First-principles data

According to DFT (r2SCAN), trigonal Zn2SSe (space group P3m1, no. 156) (biaxially strained by -3.6% in the (0001) plane) has a harmonic average of the effective mass of holes over crystal directions of 0.419 m_e and a mean in-plane stress (negative in compression) of -5.915 GPa.

At the DFT-LDA level, an ultrathin sheet of MoS2 (both in-plane lattice constants changed by -1.2%) shows a harmonic average of the effective mass of holes over crystal directions of 0.584 m_e, an E_strained − E_unstrained of 4.751 meV/atom and a mean normal membrane stress (tension positive) of -2.304 N/m.

At the PBE+D3(BJ) level, WMo3S8 (space group P-6m2) (+1% biaxial strain in the (0001) plane) shows a harmonic average of the effective mass of holes over crystal directions of 0.674 m_e, an E_strained − E_unstrained of 2.831 meV/atom and a mean in-plane stress (negative in compression) of 2.782 GPa.

According to rSCAN, CdZn2In2O6 (space group R3m) (+1.6% biaxial strain in the (11-20) plane) has a harmonic average of the effective mass of holes over crystal directions of 1.144 m_e.

According to PBE+D3, zinc-blende AlSb (+0.5% uniaxial deformation along [111]) has a harmonic average of the effective mass of holes over crystal directions of 0.175 m_e. Experimentally, unstrained AlSb (F-43m) has a hole mass of 0.4 m_e.

At the DFT-LDA level, orthorhombic Ge2N2O (space group Cmc2_1, no. 36) (biaxially strained by +2% in the (100) plane) shows a harmonic average of the effective mass of holes over crystal directions of 1.401 m_e, an E_strained − E_unstrained of 5.942 meV/atom and a mean in-plane stress (negative in compression) of 3.556 GPa.

According to rSCAN, CsRbF2 (space group P4/mmm) (remark: doubtful) has a harmonic average of the effective mass of holes over crystal directions of 1.818 m_e.

At the TPSS level, orthorhombic Ti2CaBaO6 (space group Amm2, no. 38) shows a harmonic average of the effective mass of holes over crystal directions of 1.308 m_e.

According to PBE+D3(BJ), monoclinic VInN2Cl2 (space group Cm, no. 8) (remark: doubtful) has a harmonic average of the effective mass of holes over crystal directions of 2.515 m_e.

According to PBE+D3(BJ), monoclinic Mo3WS6Se2 (space group Pm, no. 6) (+1% uniaxial deformation along [010]) has a harmonic average of the effective mass of holes over crystal directions of 0.733 m_e, an E_strained − E_unstrained of 1.051 meV/atom and an axial stress under uniaxial loading (tensile positive) of 2.021 GPa.

According to DFT (PBE), trigonal InScN2 (space group P3m1, no. 156) has a harmonic average of the effective mass of holes over crystal directions of 0.425 m_e.

According to DFT (PBE), cubic ZnTlY3P4 (space group P-43m, no. 215) (-1.6% uniaxial deformation along [111]) has a harmonic average of the effective mass of holes over crystal directions of 0.813 m_e, an E_strained − E_unstrained of 0.461 meV/atom and an axial stress under uniaxial loading (tensile positive) of -0.271 GPa.

At the DFT (PBE) level, rhombohedral Zn4MgS5 (space group R3m, no. 160) (biaxially strained by +3% in the (0001) plane) shows a harmonic average of the effective mass of holes over crystal directions of 0.480 m_e, an E_strained − E_unstrained of 14.65 meV/atom and a mean in-plane stress (negative in compression) of 3.617 GPa.

According to DFT (PBE), tetragonal AlGaP2 (space group P-4m2, no. 115) (biaxially strained by -0.5% in the (001) plane) has a harmonic average of the effective mass of holes over crystal directions of 0.271 m_e, an E_strained − E_unstrained of 0.489 meV/atom and a mean in-plane stress (negative in compression) of -0.676 GPa.

According to DFT (PBE), monoclinic GeSiN2O (space group Cm, no. 8) (-1.5% uniaxial deformation along [010]) (remark: doubtful) has a harmonic average of the effective mass of holes over crystal directions of 3.140 m_e.

At the DFT (PBE) level, cubic InSc3N4 (space group Pm-3m, no. 221) (ε_biax = -2.4% in the (001) plane, all other strains zero) shows a harmonic average of the effective mass of holes over crystal directions of 0.529 m_e, an E_strained − E_unstrained of 21.71 meV/atom and a mean in-plane stress (negative in compression) of -12.70 GPa.

At the PBEsol+SOC level, antifluorite K2Se (biaxially strained by +1.5% in the (001) plane) (remark: doubtful) shows a harmonic average of the effective mass of holes over crystal directions of 2.796 m_e.

At the DFT (PBE) level, layered alpha-AlLiO2 (biaxially strained by +1.5% in the (0001) plane) shows a harmonic average of the effective mass of holes over crystal directions of 1.771 m_e.

At the DFT (PBE) level, NaAlTe2 (space group I4/mcm) (remark: doubtful) shows a harmonic average of the effective mass of holes over crystal directions of 0.728 m_e.

According to DFT (r2SCAN), orthorhombic tridymite (SiO2) (space group C2221) (+1.5% uniaxial strain along [010]) (remark: doubtful) has a harmonic average of the effective mass of holes over crystal directions of 2.629 m_e.

According to DFT (PBEsol), cubic Al4ZnMgO8 (space group F-43m, no. 216) (remark: doubtful) has a harmonic average of the effective mass of holes over crystal directions of 1.073 m_e.

According to DFT (PBE), cubic C (space group Fd-3m, no. 227) (biaxially strained by -1% in the (001) plane) has a harmonic average of the effective mass of holes over crystal directions of 0.341 m_e, an E_strained − E_unstrained of 4.313 meV/atom and a mean in-plane stress (negative in compression) of -11.90 GPa. Measurements on C (diamond, Fd-3m) find a hole mass of 1.1 m_e (single crystal, 1e+16 carriers per cm³, 300 K, type IIb, p-type, optical).

At the DFT (PBE) level, trigonal Al4GaInSb6 (space group P3m1, no. 156) shows a harmonic average of the effective mass of holes over crystal directions of 0.153 m_e.

At the DFT (PBE) level, trigonal InBN2 (space group P3m1, no. 156) shows a harmonic average of the effective mass of holes over crystal directions of 0.388 m_e.

At the DFT (PBE) level, tetragonal Ti2PbCaO6 (space group P4/mmm, no. 123) (remark: doubtful) shows a harmonic average of the effective mass of holes over crystal directions of 1.438 m_e.

At the DFT-LDA level, trigonal Tl2As2SnS6 (space group P-3, no. 147) (biaxially strained by -2.4% in the (0001) plane) shows a harmonic average of the effective mass of holes over crystal directions of 0.757 m_e.

At the rVV10 level, tetragonal SnSrBr4 (space group P4/nmm, no. 129) (at 1 GPa) shows a harmonic average of the effective mass of holes over crystal directions of 0.974 m_e.

At the DFT (r2SCAN) level, monoclinic ZrHfN2O (space group Cm, no. 8) (biaxially strained by +4.5% in the (010) plane) shows a harmonic average of the effective mass of holes over crystal directions of 1.246 m_e, an E_strained − E_unstrained of 65.97 meV/atom and a mean in-plane stress (negative in compression) of 18.54 GPa.

At the DFT (PBEsol) level, FeAsS (space group P21/c) (-0.75% biaxial strain in the (001) plane) (remark: doubtful) shows a harmonic average of the effective mass of holes over crystal directions of 1.730 m_e.

According to rSCAN, trigonal AgKBr2 (space group P-3m1, no. 164) has a harmonic average of the effective mass of holes over crystal directions of 1.155 m_e.

At the DFT (PBE) level, tetragonal Ti2SrBaO6 (space group P4/mmm, no. 123) (biaxially strained by -2% in the (110) plane) shows a harmonic average of the effective mass of holes over crystal directions of 1.162 m_e, an E_strained − E_unstrained of 12.14 meV/atom and a mean in-plane stress (negative in compression) of -7.652 GPa.

At the DFT (PBEsol) level, orthorhombic BaCsI3 (space group Pnma, no. 62) (-0.75% uniaxial deformation along [001]) shows a harmonic average of the effective mass of holes over crystal directions of 1.000 m_e, an E_strained − E_unstrained of 0.067 meV/atom and an axial stress under uniaxial loading (tensile positive) of -0.043 GPa.